formula & space group & method & remark & result \\
\hline
Y$_3$Se & C2/m & mBEEF & - & calculated bandgap 0.00 eV \\
BaSrPbV$_2$O$_8$ & R3m & DFT-PBEsol & doubtful: the cell and its end members may not have kept one structure & excess enthalpy over a mechanical mixture of R-3m Ba$_2$SrV$_2$O$_8$ and R-3m SrPb$_2$V$_2$O$_8$ 0.777 meV atom⁻¹ \\
SrGaSi & I4$_1$md & r²SCAN+D3(BJ)-ATM & - & electronic DOS in a window of about ±0.4 eV centered on the Fermi energy 0.396 states/eV per atom \\
ordered BaYSb$_{0.25}$As$_{0.75}$ & Amm2 & DFT-PBEsol & - & volume per atom 30.9 Å^3/atom \\